Calculated properties

At the r2SCAN-D4//ωB97X-D3(BJ) level, the gas-phase dissociative electron attachment e⁻ + SbCl2(SMe) → SbCl(SMe)⁻ + Cl (remark: not checked against measurements) shows a 0 K thermochemical threshold energy of 1.62 eV.
At the PBE0-D3(BJ)//ωB97X-D3(BJ) level, the gas-phase dissociative electron attachment e⁻ + SiEt(NMe2)3 → SiEt(NMe2)2⁻ + NMe2 (remark: not checked against measurements) shows a 0 K thermochemical threshold energy of 3.09 eV.
According to B2GP-PLYP-D3(BJ)//ωB97X-D3(BJ), the gas-phase dissociative ionization e⁻ + IrCp(CO)(N2) → Ir(CO)(N2)⁺ + Cp + 2 e⁻ (remark: not checked against measurements) has a 0 K thermochemical threshold energy of 12.20 eV.
According to r2SCAN-D4//ωB97X-D3(BJ), electron-impact ion-pair formation from gas-phase GeHF$_{2}$Cl giving GeHF$_{2}$⁺ and Cl⁻ (remark: not checked against measurements) has a 0 K thermochemical threshold energy of 9.58 eV.
At the PBE0-D3(BJ)//ωB97X-D3(BJ) level, the gas-phase dissociative ionization e⁻ + NH → N⁺ + H + 2 e⁻ (remark: not checked against measurements) shows a 0 K thermochemical threshold energy of 18.16 eV.
According to PBE0-D3(BJ)//ωB97X-D3(BJ), the gas-phase dissociative ionization e⁻ + InMe(OMe) → InMe⁺ + OCH3 + 2 e⁻ (remark: not checked against measurements) has a 0 K thermochemical threshold energy of 9.05 eV.
At the B2GP-PLYP-D3(BJ)//ωB97X-D3(BJ) level, the gas-phase dissociative ionization e⁻ + BF3(SMe2) → BF3⁺ + Me2S + 2 e⁻ (remark: not checked against measurements) shows a 0 K thermochemical threshold energy of 15.84 eV.
At the B2GP-PLYP-D3(BJ)//ωB97X-D3(BJ) level, the gas-phase dissociative electron attachment e⁻ + SnH3(NMe2) → SnH3 + NMe2⁻ (remark: not checked against measurements) shows a 0 K thermochemical threshold energy of 2.12 eV.
At the r2SCAN-D4//ωB97X-D3(BJ) level, electron-induced dipolar dissociation (DD) of an isolated Pd(PF$_{3}$) molecule into Pd⁺ and [PF$_{3}$]⁻ (remark: not checked against measurements) shows a 0 K thermochemical threshold energy of 10.94 eV.
According to r2SCAN-D4//ωB97X-D3(BJ), the gas-phase dissociative ionization e⁻ + Ru(chd)(CO)2 → Ru(chd)(CO) + CO⁺ + 2 e⁻ (chd: 1,3-cyclohexadiene) (remark: not checked against measurements) has a 0 K thermochemical threshold energy of 16.00 eV.
According to B2GP-PLYP-D3(BJ)//ωB97X-D3(BJ), the gas-phase dissociative ionization e⁻ + TaF5(NH3) → TaF5⁺ + NH3 + 2 e⁻ (remark: not checked against measurements) has a 0 K thermochemical threshold energy of 14.74 eV.
According to B2GP-PLYP-D3(BJ)//ωB97X-D3(BJ), the gas-phase dissociative electron attachment e⁻ + Ir(EtCp)2 → Ir(EtCp)⁻ + EtCp (remark: not checked against measurements) has a 0 K thermochemical threshold energy of 3.85 eV.
According to ωB97M-V//ωB97X-D3(BJ), the gas-phase dissociative electron attachment e⁻ + MoMe3 → MoMe2 + CH3⁻ (remark: not checked against measurements) has a 0 K thermochemical threshold energy of 2.45 eV.
At the ωB97M-V//ωB97X-D3(BJ) level, dissociative electron attachment to gas-phase NBr$_{3}$ giving NBr$_{2}$⁻ (a weakly bound complex of fragments) + Br (remark: not checked against measurements) shows a 0 K thermochemical threshold energy of -1.20 eV.
At the r2SCAN-D4//ωB97X-D3(BJ) level, the gas-phase dissociative electron attachment e⁻ + FeCpCl → FeCp⁻ + Cl (remark: not checked against measurements) shows a 0 K thermochemical threshold energy of 3.97 eV.
At the CCSD(T)//ωB97X-D3(BJ) level, the gas-phase ion-pair formation e⁻ + AlH(iPr) → Al(iPr)⁺ + H⁻ + e⁻ (remark: not checked against measurements) shows a 0 K thermochemical threshold energy of 8.57 eV.
According to r2SCAN-D4//ωB97X-D3(BJ), the process InH$_{2}$(g) + e⁻ → InH(g) + H⁺(g) + 2e⁻ (remark: not checked against measurements) has a 0 K thermochemical threshold energy of 15.17 eV.
According to ωB97M-V//ωB97X-D3(BJ), dissociative electron attachment to gas-phase CF$_{2}$ yielding CF⁻ + F (remark: not checked against measurements) has a 0 K thermochemical threshold energy of 4.92 eV.
At the ωB97M-V//ωB97X-D3(BJ) level, the gas-phase dissociative electron attachment e⁻ + MoCl(OEt) → Mo(OEt) + Cl⁻ (remark: not checked against measurements) shows a 0 K thermochemical threshold energy of 0.78 eV.
At the r2SCAN-D4//ωB97X-D3(BJ) level, dissociative electron attachment to gas-phase CuHCl yielding CuCl⁻ + H (remark: not checked against measurements) shows a 0 K thermochemical threshold energy of 0.14 eV.
According to CCSD(T)//ωB97X-D3(BJ), the gas-phase electron-impact dissociative ionization e + NbFCl → NbCl⁺ + F + 2e (remark: not checked against measurements) has a 0 K thermochemical threshold energy of 13.71 eV.
According to r2SCAN-D4//ωB97X-D3(BJ), the gas-phase dissociative ionization e⁻ + WO(NMe2) → WO⁺ + NMe2 + 2 e⁻ (remark: not checked against measurements) has a 0 K thermochemical threshold energy of 11.45 eV.
According to r2SCAN-D4//ωB97X-D3(BJ), dissociative electron capture by gaseous FeF(CO) to give Fe(CO) + F⁻ (remark: not checked against measurements; a ground state's spin is unsure) has a 0 K thermochemical threshold energy of 2.47 eV.
According to CCSD(T)//ωB97X-D3(BJ), the gas-phase dissociative electron attachment e⁻ + SnF(OH)3 → Sn(OH)3⁻ + F (remark: not checked against measurements) has a 0 K thermochemical threshold energy of 1.88 eV.